SrMnF4 in Cmcm by r²SCAN+U → average electron effective mass 0.61 m0
monoclinic Cr$_2$Mn$_4$MgO$_{12}$ in C2, monoclinic by r²SCAN+U+rVV10 → average electron effective mass 3.60 m0
orthorhombic SnBrCl in Pnma, orthorhombic by r²SCAN+rVV10 → average electron effective mass 0.66 m0
monoclinic RhSbP in P2$_1$/c, monoclinic by r²SCAN → average electron effective mass 0.69 m0